Computed values

| formula | space group | system | functional | remark | result |
|---|---|---|---|---|---|
| the gas-phase reaction Se(NHMe)2 → SeH(NHMe) + HN=CH2 | - | - | ωB97M(2)//PBE0-D3(BJ) | not checked against measurements | activation enthalpy at 298 K (one step) 214.3 kJ/mol |
| clean TiN(100) surface | - | ordered monolayer of the alkyne C6H10 (R-C≡CH → RCC* + ½ H2, R = butyl), surface density 3.74 molecules per nm², 1 in each cell | rev-vdW-DF2 | not checked against measurements | reaction energy per molecule (from the uncoated surface and the gas, negative if favourable) -0.65 eV; reaction energy per area (from the uncoated surface and the gas, negative if favourable) -2.4 eV/nm²; work function of the uncoated surface 3.20 eV |
| zinc-blende GeSi | - | germanium self-interstitial, ordered alloy, ground-state structure in each charge state | r2SCAN | the same atoms are lower as another defect; not checked against measurements | relaxation volume (charge 0) 18.0 Å³; slope of the formation energy with tensile biaxial strain in the (001) plane (charge 0, minimum over orientations) -156 meV/%; slope of the formation energy with tensile biaxial strain in the (001) plane (charge 0, maximum over orientations) -107 meV/%; slope of the formation energy with tensile strain under uniaxial stress along [110] (charge 0, minimum over orientations) -128 meV/%; slope of the formation energy with tensile strain under uniaxial stress along [110] (charge 0, maximum over orientations) -22 meV/% |
| HCl on a-HfO2 with 6.7 F per nm² | - | undissociated, 0.84 molecules/nm² | RPA+rSE@PBEsol//r2SCAN+rVV10 | not checked against measurements; one small patch, and a learned potential made the glass; the surface is metastable, as it has a lower form; at best metastable, as a reacted form is lower in r2SCAN+rVV10 | adsorption energy (negative if bound) -0.60 eV |
| amorphous Si3N4 with 4.3 NH2 and 4.3 NH per nm² | - | reaction N-H* + HfCp2Me2 → N-Hf(C5H5)2Me* + CH4 (HfCp2Me2 = bis(cyclopentadienyl)dimethylhafnium), 1.16 nm² cell, gas at 10 Pa | transition-state theory on r2SCAN+rVV10 | this method missed its lab check on sticking probabilities; its edge-sharing tetrahedra may be unusually reactive; one patch of a glass that a learned potential made; the slab has a lower form | log10 of the net rate per site in s⁻¹, ignoring competing reactions (150 °C) -4.0; log10 of the net rate per site in s⁻¹, ignoring competing reactions (250 °C) -3.8; log10 of the net rate per site in s⁻¹, ignoring competing reactions (350 °C) -3.7; log10 of the net rate per site in s⁻¹, ignoring competing reactions (450 °C) -3.6 |
| ZrN (zirconium(III) nitride) | Fm-3m | silicon diffusion by exchange with a vacancy, substituting for N, as a complex with a vacant N site | r2SCAN | - | Bader charge of Si (at the transition state) -1.40 e; magnetic moment of Si (at the transition state) 0.0 μB; relaxation volume (at the transition state) 17.0 Å³; shortest Si-Zr distance (at the transition state) 2.25 Å |
| Al–F bond cleavage in adsorbed Al(CH3CH(CH2)CH3)F to give adsorbed Al(CH3CH(CH2)CH3) and F on Al/Co-terminated CoAl(110) | - | - | rev-vdW-DF2 | this method puts whole depositions too far uphill | reaction energy (each species adsorbed separately) 0.54 eV |
| a-InGaZnO (In:Ga:Zn = 3:2:1) | - | H atom (neighbours In at 2.45 Å (which has 4 O); nearest O at 2.40 and 2.61 Å; H at 0.766 Å) at an O vacancy holding two H (charge +1; as H2; the missing O was bonded to 2 In, 1 Ga and 1 Zn; nearest metals Ga at 2.0 Å, Zn at 2.6 Å, In at 2.8 Å, In at 3.1 Å and In at 3.6 Å) | LAK on r2SCAN geometries | not checked against measurements; a learned potential made the glass; it may ionize in a larger cell; this form is never the stable one in HSE06 | isotropic ¹H hyperfine coupling 141 MHz; principal ¹H hyperfine value (smallest in size) 140 MHz; principal ¹H hyperfine value (middle in size) 141 MHz; principal ¹H hyperfine value (largest in size) 144 MHz |